[PBEsol] MoSi2-type AlAu2, under an applied pressure of 16 GPa: DOS within ~0.2 eV of E_F = 0.223 states/eV per atom, mean Fermi velocity ⟨v_F⟩ = 11.67 10⁵ m/s
[PBE] ReTe4V (P-6m2), under an applied pressure of 3 GPa: magnetic moment = 0.2 Bohr magnetons per atom
[EAM (force field)] Fe7Pt (Im-3m) (remark: without LO-TO splitting): maximum zone-center phonon frequency (no LO-TO splitting) = 328 cm⁻¹
[LDA+SOC] 4H-germanium carbide (P6_3mc), under biaxial strain of -2% in the (0001) plane: directional harmonic mean hole mass ⟨1/m_h*⟩⁻¹ = 0.470 m_0
[SevenNet-l3i5 (machine-learned potential)] GeSiCSn (Pmn21), -1.5% uniaxial strain along [100]: strain energy per atom = 1.802 meV atom⁻¹, applied uniaxial stress (σ > 0 for tension) = -2.237 GPa
[rev-vdW-DF2] half-Heusler TiCoSb (F-43m), at 2 GPa: calculated band gap = 1.1 eV
[PBEsol] Rh3Si2 (P-3m1), -3% biaxial strain in the (10-10) plane: volume = 13 Å^3/atom
[LDA] LaNdO3 (P3m1), under biaxial strain of -1.6% in the (0001) plane: magnetic moment = 0.6 Bohr magnetons per atom